First-principles data

RPBE//r2SCAN+rVV10 gives the etch step (*O)SiF3 + MeOH(g) → *OH + SiF3(OCH3)(g) (MeOH breaking the last Si-O back bond; once the site has reacted with 2 HF) on amorphous SiO2 slab terminated with OH at an areal density of 4.1 nm⁻² (at the silicon atom originally bound to fluorine at 1.56, 1.57 and 1.57 Å and to oxygen at 1.60 Å, with the 1.60 Å bond being cleaved, 1.45 nm² slab model) (remark: r2SCAN+rVV10 missed its lab check on barriers; one patch of a glass that a learned potential made; one site of one small amorphous model; the surface is metastable, as it has a lower form) a ΔE‡ relative to the adsorbed reactants of 1.08 eV, a barrier height relative to the separated reactants of 1.07 eV and an Ea,rev (from adsorbed products) of 1.15 eV.
HSE06 ΔSCF on r2SCAN+rVV10 geometries gives an F atom (bonded to C; F-C 1.35 Å; one of 5 alike) of intact adsorbed hexafluorobutadiene on bare amorphous InGaZnO4 (coverage 0.86 per nm²) (remark: its lab check passed, but had no case like this; one small patch, and a learned potential made the glass; a bond of the surface opens) a F 1s core-level binding energy (CLBE, from the surface's pre-adsorption vacuum level, aligned to one measured peak) of 692.51 eV.
DD-PBE0 predicts that an interstitial O2 molecule in amorphous In-Ga-Zn oxide (In:Ga:Zn = 1:4:1) (located by a void, where at net charge 0 it sits as triplet molecular O2, one O free of metal bonds and the other forming a 2.62 Å In–O bond, electron chemical potential at the CBM, gaseous O2 as reference state) (remark: a learned potential made the glass; not checked against measurements, and a related check on crystals missed; without dispersion; one site in one model; includes a lasting rearrangement of the glass) has an E_f (q = 0) of 1.71 eV.
vdW-DF2 gives Hf(NEtMe)4 adsorbed on Ru(0001), with a quarter layer of O in hcp hollows (2×2) (non-dissociative adsorption, θ = 0.57 nm⁻²) (remark: not checked against measurements) an electronic adsorption energy ΔE_ads, exothermic negative of -1.37 eV.